{"formula": "PbAl2S4", "sg": "P4/nbm", "xc": "mBEEF", "m_h* (harmonic average over directions) [m0]": 0.460}
{"formula": "rocksalt TiC", "case": "Ge atom occupying a Ti lattice site (Ge_Ti), 1 of 16 replaced", "xc": "rev-vdW-DF2", "remark": "doubtful: it includes the strain energy of another functional's geometry", "ΔE_sub [eV]": 6.32}
{"formula": "ordered InP0.4Sb0.6", "case": "(010)-cut slab, around 9 Å in thickness, indices relative to the ordered structure's axes", "xc": "HSE06", "density of states N(E) averaged over approximately E_F ± 0.2 eV [states/eV per atom]": 0.447}
{"formula": "VNiGa", "sg": "I4mm", "case": "neutral vanadium-on-Ni antisite, 27-atom host supercell, chemical potentials taken from the elemental phases", "xc": "PET-OMat-S (machine-learned potential)", "formation energy [eV]": 0.97}
{"formula": "FeSO4", "sg": "Pnma", "case": "Ga atom occupying a Fe lattice site (Ga_Fe), 1 of 8 replaced", "xc": "PBEsol0", "remark": "doubtful", "calculated maximum bandgap in the neighbourhood of the Fermi energy [eV]": 2.173}
{"formula": "RbSc5Te4Se4", "sg": "Cm", "xc": "r2SCAN", "mean nearest-neighbour (NN) distance of tellurium for a coordination number of 3 [angstrom]": 2.908, "mean nearest-neighbour (NN) distance of selenium for a coordination number of 3 [angstrom]": 2.713}
{"formula": "CsAuTe", "case": "(001)-cut slab, thickness of about 14 Å, with substitution of the outermost Cs by Na", "xc": "HSE06", "EA [eV]": 3.45}
{"formula": "Co4Ni8Cu", "sg": "C2/m", "case": "(100) surface, film thickness 11.6 Å", "xc": "r²SCAN+rVV10", "E_vac − E_F [eV]": 4.41}
{"formula": "PtPd8As2", "sg": "P-1", "case": "neutral Pd vacancy (V_Pd) (next to 2 As), 33-atom host supercell, chemical potentials taken from the elemental phases", "xc": "MACE-MPA-0 (machine-learned potential)", "formation energy [eV]": 0.87}
{"formula": "Nb2WVS8", "sg": "Pmm2", "case": "neutral Nb vacancy (Vac_Nb) (site 2 of 2), cell size N_atoms = 24", "xc": "HSE06+D3(BJ)", "remark": "doubtful: the cell, or its vacuum, may be too small for this result", "near-E_F spin polarization [%]": -21.28}
{"formula": "Ba2Nb2O7", "sg": "Cmc2_1", "case": "Zr atom occupying a Nb lattice site (Zr_Nb) (6-fold site), 1 of 8 replaced", "xc": "TASK", "net spin magnetic moment per cell [μB]": 1.017, "max. atomic spin moment m_s [μB]": 0.482}
{"formula": "In7AsSb6", "sg": "Cm", "xc": "r2SCAN", "a [angstrom]": 7.957, "lattice parameter b [angstrom]": 4.594, "unit-cell parameter c [angstrom]": 26.38}
{"formula": "In2HfCl2Br4", "sg": "C2/m", "xc": "GLLB-SC", "calculated lowest direct band-gap energy E_dir [eV]": 4.463}
{"formula": "SbAsO3", "case": "neutral Sb vacancy in a sheet, 30-atom cell", "xc": "HSE06", "remark": "doubtful", "IP [eV]": 7.19}
{"formula": "CaTa2O6", "sg": "C2/m", "case": "neutral Ca vacancy (V_Ca), cell size N_atoms = 36", "xc": "HISS", "calculated HOMO-LUMO gap [eV]": 3.157, "net spin magnetic moment per cell [μB]": 2, "max. atomic spin moment m_s [μB]": 0.658}
{"formula": "CoGe2", "sg": "C2/m", "case": "(100) surface, film thickness 3.6 Å", "xc": "HSE06", "remark": "doubtful: it includes the strain energy of another functional's geometry", "surface formation energy [J/m^2]": 1.21}
{"formula": "NbCo", "sg": "P6_3/mmc", "case": "neutral Nb vacancy (V_Nb) (6-fold site), cell size N_atoms = 36", "xc": "HSE06", "density of states N(E) averaged over approximately E_F ± 0.4 eV [states/eV per atom]": 0.696}
{"formula": "Sc2RhPd", "sg": "P4/mmm", "case": "Ni substituting for Pd, 1 in 8", "xc": "r2SCAN", "density of states N(E) averaged over approximately E_F ± 0.4 eV [states/eV per atom]": 0.561}
{"formula": "MgRh4Se8", "sg": "F-43m", "xc": "HSE06", "density of states N(E) averaged over approximately E_F ± 0.4 eV [states/eV per atom]": 0.497}
{"formula": "half-Heusler MnPtSn", "sg": "F-43m", "xc": "SevenNet-l3i5 (machine-learned potential)", "Voigt–Reuss–Hill shear modulus [GPa]": 23.11, "VRH-averaged elastic modulus E [GPa]": 64.56, "elastic constant C11 [GPa]": 131.8, "elastic constant C12 [GPa]": 90.90, "elastic constant C44 [GPa]": 25.08, "ν_H": 0.397}
{"formula": "Sc2Ru12P7", "sg": "P-6", "xc": "HSEsol", "density of states N(E) averaged over approximately E_F ± 0.4 eV [states/eV per atom]": 0.338}
{"formula": "Zr2AuGe2", "sg": "P4/mbm", "case": "(100) surface, 13.6 Å film", "xc": "r2SCAN", "density of states N(E) averaged over approximately E_F ± 0.2 eV [states/eV per atom]": 0.535}
{"formula": "Nb10Ga6C", "sg": "P-31m", "case": "vanadium atom occupying a Nb lattice site (site 1 of 3), 1 of 30 replaced", "xc": "HSE06", "density of states N(E) averaged over approximately E_F ± 0.4 eV [states/eV per atom]": 0.449}
{"formula": "SrTa2O6", "sg": "P-31m", "xc": "B1WC", "calculated electronic band gap [eV]": 5.90, "measured": "SrTa2O6 (phase not stated): band gap 4.4 eV (powder)"}
{"formula": "Ga3AlPAs3", "sg": "P3m1", "case": "Sb substituting for P, 1 in 4", "xc": "HSE12", "calculated maximum bandgap in the neighbourhood of the Fermi energy [eV]": 1.806, "calculated HOMO-LUMO gap [eV]": 1.806}
{"formula": "Ba2TmCu3O6", "sg": "P4/mmm", "xc": "r2SCAN", "remark": "doubtful: it includes the strain energy of another functional's geometry", "formation enthalpy [eV/atom]": -2.10}
{"formula": "SrZn", "sg": "Pnma", "case": "(001) surface, film thickness 15.5 Å", "xc": "r2SCAN", "calculated electronic band gap [eV]": 0.00}
{"formula": "B5P2As2Sb", "sg": "Imm2", "xc": "r2SCAN", "a [angstrom]": 3.373, "lattice parameter b [angstrom]": 3.375, "unit-cell parameter c [angstrom]": 23.99}
{"formula": "CuInS2", "sg": "Pnma", "case": "(100) surface, film thickness 19.2 Å", "xc": "SOGGA", "EA [eV]": 5.01, "measured": "CuInS2 (chalcopyrite, I-42d): electron affinity 4.04 eV"}
{"formula": "Ru5Ir6Co", "sg": "Immm", "xc": "PET-OMat-S (machine-learned potential)", "B_0 [GPa]": 299}
{"formula": "CdCoOS", "case": "(100) film, about 11 Å thick (on the ordered crystal's own axes), with Zn for the outermost Cd", "xc": "r2SCAN", "remark": "doubtful: the cells may differ in a second way, such as a distortion that only some of them made, so their differences needn't come from the stated change", "total magnetic moment per atom [Bohr magnetons per atom]": 0.53}
{"formula": "Ni8Ge", "sg": "I4/mmm", "xc": "r²SCAN+rVV10", "remark": "doubtful: the average over energy may be far from the value at the Fermi level itself, and can even change the other way", "near-E_F spin polarization [%]": -59.02}